compound	symmetry	functional	remark	magnetic moment [μB/atom]
Co8TaSe18	R-3m, rhombohedral	r2SCAN+rVV10	-	0.0
CeGaO3	R-3c	DFT-HSE06	the magnetic order is undecided	0.0